Computed values

formula & space group & case & method & remark & ⁶⁹Ga nuclear quadrupole coupling eQV_zz/h [MHz] & electric field gradient asymmetry parameter & site spin magnetisation (Voronoi-cell integration) [electrons] & net s-electron spin within the atom's projector augmented-wave sphere [electrons] & l = 1 component of the spin population in the atom's PAW sphere [electrons] & d-orbital spin population in the atom's PAW sphere [electrons] \\
\hline
wurtzite gallium mononitride & No. 186 & Ti interstitial, charge +1, spin 3/2, about C3v symmetry, nucleus: Ga with 4 N at 1.92 to 2.04 Å and 1 Ti at 2.56 Å, 2.56 Å from the atom with the most spin, mean of 3 alike & HSE06 & the ground state is unsure & 22.8 & 0.65 & 0.058 & -0.003 & 0.009 & 0.017 \\